{"formula": "oxidation of the Si-Si linkage in SiF3-SiH2SiH3 (a molecular model of silicon) in aqueous media with H2O2 as the oxidant", "case": "stepwise oxidation mechanism, 3 additional explicit waters, etchant concentration 1 mol/L", "xc": "PBE0-D3(BJ)/SMD//B3LYP-D4", "remark": "this method missed its lab check; in ωB97M-V/SMD it lies below a neighboring minimum, so is no barrier from that side", "Gibbs free energy of the second transition state (H transfer) relative to the separated reactants at 25 °C [kJ mol⁻¹]": 26.3}
{"formula": "COOH(ads) on Ru(0001) at a preadsorbed TMM coverage of 2.9 nm⁻²", "case": "1.02 nm² cell, tmm: trimethylenemethane", "xc": "optB88-vdW//rev-vdW-DF2", "remark": "the same calculation in rev-vdW-DF2 missed its lab check on clean surfaces", "E_f [H2O(g)/CH4(g)/H2(g) reference] [eV]": 1.37, "weakening of adsorption relative to the clean surface (positive if weaker) [eV]": 0.41}
{"formula": "Al(CH3)3I* → Al(CH3)3* + I* on Al/Cu-terminated θ-CuAl2(101)", "xc": "RPBE//rev-vdW-DF2", "remark": "only an estimate, as no saddle converged", "reaction barrier measured from the adsorbed reactant [eV]": 0.06}
{"formula": "amorphous GeSe2", "case": "reaction Ge-Se + HF → Ge-F + H-Se of one molecule with one Ge-Se bond, at one 2.4 Å bond picked for a low product, with the attacked Ge bonded to 4 Se, and the leaving Se to 2 Ge at an angle of 79° to the bond", "xc": "r2SCAN+rVV10", "remark": "this method missed its lab check on reaction energies; a learned potential made the glass", "reaction free energy (25 °C, 1 bar of each gas) [eV]": 0.08, "reaction free energy (400 °C, 1 bar of each gas) [eV]": 0.59, "reaction free energy (900 °C, 1 bar of each gas) [eV]": 1.23}
{"formula": "antiparallel bilayer of CdI2-type ZnBr2 on ZrS2 with AbC BaC stacking", "case": "sites labeled bottom to top, uppercase for anions and lowercase for cations, strained to the same lattice parameter", "xc": "rev-vdW-DF2", "remark": "not checked against measurements", "valence-band maximum (VBM) vs. vacuum above the slab [eV]": -6.583, "conduction band minimum relative to the top vacuum level [eV]": -5.383}
{"formula": "ZnO", "case": "O vacancy complexed with S incorporated on the O sublattice, N↑ − N↓ equivalent to 0 μB at q = +2 and 1 μB at q = +1, higher-lying local minimum at q = +1", "xc": "HISS", "remark": "one charge is never the lowest (negative U); such barriers missed their lab check, and real ones can be far lower", "classical hole capture barrier at charge +1 from the configuration coordinate diagram [eV]": 0.32}
{"formula": "SiO2 on the polar faces of GaN", "case": "Si atom (bonded to 3 O at 1.62 to 1.64 Å and 1 Si at 2.37 Å; 1.4 Å from the defect's centre; 3.5 Å into the amorphous SiO2 from the interface at the Ga face (0001) of GaN) at an O vacancy (charge 0; 2.5 Å into the amorphous SiO2 from the interface at the Ga face (0001) of GaN) in a stack", "xc": "HSE", "remark": "one small model of the interface", "net charge on Si from ground-state IAO population analysis [e]": 1.39}
{"formula": "the reactant complex of the gas-phase abstraction Rh(EtCp)(chd) + Br → Rh(cyclo[CH2CHCHCHCHCH])(EtCp) + HBr", "case": "doublet; chd: 1,3-cyclohexadiene", "xc": "ωB97X-D3(BJ)", "S − ΣS(free reactants) at 298 K, 1 bar [J/(mol K)]": -113.5, "d(Rh–Br) of the additional bond between the reactants [Å]": 2.44, "Mayer bond order of the extra rhodium–bromine bond connecting the two reactant fragments": 0.74, "net charge of the first reactant fragment from Hirshfeld population analysis [e]": 0.31, "fragment spin population of reactant 1": 0.94}
{"formula": "amorphous indium gallium oxide with an atomic In:Ga ratio of 1:1", "case": "O atom (bonded to 3 In and 1 Ga at 2.03 to 2.32 Å), defect-free quenched configuration #8", "xc": "LAK on r2SCAN geometries", "remark": "such values missed their lab check; a learned potential made the glass", "¹⁷O quadrupolar coupling constant C_Q [MHz]": -2.95}
{"formula": "GaN", "case": "P incorporated on the N sublattice complexed with F incorporated on the N sublattice, charge +2, Cs symmetry, local vibrational mode: the 3rd highest of 4, in a phonon gap", "xc": "PBEsol at r2SCAN's lattice", "remark": "its lab check passed, but had no case like this", "harmonic vibrational frequency (72-site supercell, single k-point) [1/cm]": 443}
{"formula": "amorphous indium gallium zinc oxide with an atomic ratio of In:Ga:Zn = 1:1:2", "case": "O atom (bonded to 1 In and 2 Ga; 3.55 Å from the defect) at interstitial H (charge -1; as a hydroxyl; nearest metals Zn at 2.4 Å, Zn at 2.5 Å, Zn at 2.5 Å, Ga at 2.5 Å and Zn at 2.9 Å)", "xc": "r²SCAN", "remark": "such values missed their lab check; a learned potential made the glass; it may ionize in a larger cell; metals trap two of the electrons, and in HSE06 such forms are almost never as stable as charge +1", "¹⁷O quadrupolar coupling constant C_Q [MHz]": 5.21, "EFG asymmetry parameter η": 0.54}
{"formula": "alpha-Bi2Se3", "case": "As interstitial defect", "xc": "HSE", "remark": "a lower state may be missing; a further charge may be stable; a charge may not be stable; this method missed its lab check", "lowest stable defect charge state [e]": -1}
{"formula": "amorphous In-Ga-Zn oxide (In:Ga:Zn = 1:3:6)", "case": "Zn atom (neighbours O at 2.01, 2.02, 2.04 and 2.07 Å; H at 1.69 Å; nearest metal Ga at 2.76 Å; 1.69 Å from the defect) at interstitial H (charge -1; as H on metal; nearest metals Zn at 1.7 Å, Ga at 1.7 Å, Zn at 2.5 Å, Zn at 2.9 Å and Zn at 3.1 Å)", "xc": "LAK ΔSCF on r2SCAN geometries", "remark": "not checked against measurements; a learned potential made the glass; usually not the lowest form at this charge; without the cell's charged background, about 0.2 eV higher per unit of positive charge", "Zn 2p BE shift vs. mean Zn BE of the defect-free film [eV]": -0.30}
{"formula": "SiO2 on biaxially strained Si0.75Ge0.25(001) (in-plane lattice constant of Si)", "case": "Si dangling bond (backed by two Si and one Ge, a centre of the Pb family) near the interface, 0.9 Å into the Si0.75Ge0.25 from interface 1, total charge 0, reaction: Si-H + H2S → Si-SH + H2", "xc": "HISS", "remark": "one path at one site in one model; the products have a lower arrangement; not checked against measurements", "ΔE of the final state (reference: passivated site alone at q = 0 and free H2S) [eV]": 1.05}
{"formula": "polar orthorhombic (Pca21) HfO2 with In on 6.25% of the cation sites and compensating vacancies on 1.56% of the O sites", "case": "(111) film at 0% biaxial strain, one quasi-random Hf30In2O63 cell, uniform polarization reversal through the tetragonal structure", "xc": "r2SCAN+rVV10", "average displacement of the anions with respect to the cations [Å]": 0.543, "path-averaged dynamical charge of the anion [e]": -1.95}
{"formula": "ZrO2:Tb (6.25 cat%) in the monoclinic P21/c phase with compensating V_O on 1.56% of sites", "case": "stress-free, Zr30Tb2O63 SQS supercell, one configuration", "xc": "GGA-PBEsol", "remark": "not checked against measurements; 4f levels left out", "calculated bandgap energy (counting any defect levels) [eV]": 3.62}
{"formula": "amorphous gallium zinc oxide with an atomic Ga:Zn ratio of 5:1", "case": "O atom (bonded to 2 Ga and 1 Zn; 2.60 Å from the defect) at interstitial H (charge +1; as a hydroxyl; nearest metals Ga at 2.4 Å, Ga at 2.5 Å, Ga at 2.9 Å, Ga at 3.1 Å and Zn at 3.3 Å)", "xc": "r²SCAN", "remark": "not checked against measurements; a learned potential made the glass; without the cell's charged background, about 0.2 eV higher per unit of positive charge; with the core hole its sign may differ", "initial-state contribution to the O 1s binding energy shift from the average over O atoms in the defect-free film [eV]": -0.06, "initial-state O 1s core-level shift (CLS) from the same atom's binding energy in the pristine structure [eV]": 0.10}
{"formula": "SiHCl3* → SiHCl2* + Cl* on the Si-terminated tetragonal WSi2(112) surface with 4.8 CH3/nm² preadsorbed", "case": "in-plane cell area 1.24 nm²", "xc": "RPBE//rev-vdW-DF2", "remark": "the barrier may be too high, as the path starts above the reactants' lowest state; the layer rearranges into a higher form than its reference, and a lower one may exist", "apparent activation energy relative to the gas-phase reactant [eV]": 2.81, "difference in gas-referenced transition-state energy between the covered and clean surfaces (covered − clean) [eV]": 1.91}
{"formula": "interstitial H near the interface of orthorhombic HfO2(100) on amorphous SiO2", "case": "3.5 Å into the orthorhombic HfO2 from interface 1, bonded to 1 O at charge +1, bonded to 3 Hf at charge -1", "xc": "HSE", "remark": "one site in one model; shallow levels aren't counted", "favored charge state at EF = EV of orthorhombic HfO2 [e]": 1, "stable charge state with the Fermi level at the CBM of orthorhombic HfO2 [e]": -1}
{"formula": "amorphous indium gallium zinc oxide with an atomic ratio of In:Ga:Zn = 1:2:1", "case": "O atom (bonded to 2 Ga and 2 Zn at 1.89 to 2.18 Å), defect-free quenched configuration #8", "xc": "LAK on r2SCAN geometries", "remark": "such values missed their lab check; a learned potential made the glass", "¹⁷O quadrupolar coupling constant C_Q [MHz]": 2.70}
{"formula": "HfZrO4", "sg": "Pc", "case": "N incorporated on the O sublattice complexed with Al incorporated on the Hf sublattice, polar orthorhombic phase, Hf and Zr in alternate (001) planes, charge -1, spin 1/2, on the O site with 2 Hf and 1 Zr at a mean 2.11 Å, about C1 symmetry, nucleus: N with 1 Al at 1.97 Å, 1 Hf at 2.23 Å and 1 Zr at 2.25 Å, part of the defect and with the most spin", "xc": "DD-PBE0 on HSE06 geometries", "remark": "this charge is never the stable one", "a_iso(¹⁴N) [MHz]": 21.1, "dipolar hyperfine coupling T of ¹⁴N (A∥ = A_iso + 2T) [MHz]": 37.6, "¹⁴N NQCC [MHz]": 5.70, "net spin within the atom's Voronoi cell [electrons]": 0.859}
{"formula": "2H-phase MoTe2 (P63/mmc) with 4.17% Sn-for-Mo substitution (dopant concentration 5.4×10²⁰ cm⁻³)", "case": "periodically doped bulk layered solid, neutral dopants, cell held at the pristine r2SCAN+rVV10 size and shape, no spin-orbit interaction", "xc": "TASK on r2SCAN+rVV10 geometries", "remark": "not checked against measurements", "ΔE on doping (lowest sublevel of the split CB edge, majority spin) [eV]": -0.450, "spectral weight of the lowest level arising from conduction-band-edge splitting in the majority-spin channel [%]": 7, "energy change from undoped to doped crystal for the second-lowest majority-spin sublevel of the conduction band minimum [eV]": -0.156, "share of spectral weight in the second-lowest sublevel of the split CBM, majority spin [%]": 11, "change on doping of the energy of the third-lowest level split off the conduction band edge, majority-spin channel [eV]": -0.103, "w3 of the split conduction band minimum (majority spin) [%]": 36}
{"formula": "bare Ir(111) surface", "case": "C atom (in C11H10Co2O5; bonded to O and Co; one of 3 alike) of the adsorbed product of the step CCTBA → CO* + C11H10Co2O5* (CCTBA dissociates at its Co-C bond), surface coverage 0.98 nm⁻²", "xc": "r2SCAN ΔSCF on r2SCAN+rVV10 geometries", "remark": "not checked against measurements; the product may have lower forms", "initial-state part of the C 1s shift (relative to C bonded to O and Co in gaseous CCTBA, a mean over 6 such atoms, after adding the adsorbate-free surface's work function) [eV]": 0.46}
{"formula": "clean silicon (100) surface with p(2×2) dimer buckling", "case": "band of the C-C stretch of CH3 bonded to C (mixed with the N-C stretch of CH2 bonded to C and N; N-C stretch of CH3 bonded to N; the 2nd highest in wavenumber of 3 such; one mode per cell) at the reacting site after the step Hf(NEtMe)4 → Hf(NEtMe)3* + NEtMe*, in-plane cell area of 1.2 nm²", "xc": "GGA-PBEsol", "remark": "the product may have lower forms", "mean bond length ⟨r⟩ of the stretching bonds [Å]": 1.519}
{"formula": "reaction Pt(CH3)2(cod)* → Pt(CH3)(cod)* + CH3* on Pt(111)", "case": "cod: 1,5-cyclooctadiene", "xc": "harmonic transition-state theory on RPBE//rev-vdW-DF2", "remark": "it probably has a faster way to split; the reactant is unbound in this method, so this means little", "decadic logarithm of the forward rate coefficient in s⁻¹ at 200 °C": 6.9, "decadic logarithm of the forward rate coefficient in s⁻¹ at 300 °C": 8.0, "decadic logarithm of the forward rate coefficient in s⁻¹ at 400 °C": 8.8}
{"formula": "pristine Mo(110)", "case": "band of the antisymmetric deformation of CH3 bonded to In (2 modes per cell) at the reacting site after the step InMe3 → InMe2* + Me*, in-plane cell area of 1.1 nm²", "xc": "rev-vdW-DF2", "remark": "such values missed their lab check in r2SCAN+rVV10; the product may have lower forms", "intensity-weighted average harmonic wavenumber [1/cm]": 1398}
{"formula": "monoclinic (P21/c) ZrO2 with Al on 6.25% of the cation sites and Cl on 3.12% of the anion sites", "case": "stress-free, one quasi-random Zr30Al2O62Cl2 cell", "xc": "GGA-PBEsol", "remark": "not checked against measurements", "tr(ε∞)/3": 5.21}
{"formula": "the reaction SiF2CH3* → CH3* + SiF2* on Si-terminated HfSi(210) (axes b < c < a)", "xc": "rev-vdW-DF2", "remark": "not checked against measurements", "energy of reaction with all species adsorbed separately [eV]": 0.74}
{"formula": "additional silver atom in the amorphous Zr2Al2O7 matrix", "case": "q = 0 e, averaged over the simulation cells", "xc": "HSE06 on r2SCAN geometries", "remark": "not checked against measurements; a learned potential made the glass; charge or spin leaves the guest in some cells", "energy barrier to migrate 10 Å from the most stable site [eV]": 2.35}
{"formula": "clean (110) surface of GaAs", "case": "reaction MeOH → OMe* + H* (dissociative adsorption), A = 1.35 nm² per surface cell", "xc": "r2SCAN+rVV10", "ΔZPE‡ (transition state minus adsorbed state) [eV]": -0.18, "ΔZPE of the transition state relative to the separated reactants [eV]": -0.13, "ZPE(adsorbed state before reaction) − ZPE(separated reactants) [eV]": 0.06, "ZPE(product) − ZPE(separated reactants) [eV]": -0.08}
{"formula": "gaseous BH2F", "case": "name: fluoroborane", "xc": "binary-encounter-Bethe (BEB) theory on Hartree-Fock orbitals with an ωB97M-V threshold", "remark": "this method missed its lab check", "maximum total EI cross section [Å²]": 3.35}
{"formula": "tetragonal P42/nmc Hf0.5Zr0.5O2 with Zn substituting 3.12% of the cation sites and charge-compensating vacancies on 1.56% of the O sites", "case": "coherent with the (111) plane of the polar phase at 0% biaxial strain, in its own most stable orientation, one SQS supercell (Zr16Hf15ZnO63)", "xc": "r2SCAN+rVV10", "mean bond length at Zn sites [Å]": 1.965}